Computed values

formula; space group; case; theory; result
SrNi2Rh3; P6/mmm; (10-11) surface, ending in half a plane of Ni over SrRh2; DFT (r2SCAN); work function Φ 3.73 eV
NaEu(C2O4)(SO3)·3H2O; P-1; (01-1) slab, top layer a half-occupied layer of H, then H; r²SCAN+rVV10; local moment on the europium atoms nearest the surface 6.04 μB